Computed values

| compound | symmetry | functional | hole eff. mass (3° from bc-plane normal) [m0] | effective mass of holes at 3° to the c-axis [m0] |
|---|---|---|---|---|
| C7H8N2O3S | No. 2 | r²SCAN+rVV10 | 4.3 | 21 |